Q: What does PBEsol give for randomly placed Si atoms on Nb sites in NbSi2 (P6222) (3.2 per 100 lattice sites, or 10% of the Nb sites) (remark: many defects may have changed form on relaxing)?
A: The typical distance from Nb to the nearest Nb is 3.22 Å, the typical distance from Nb to the nearest Si is 2.60 Å and the typical distance from Si to the nearest Si is 2.55 Å.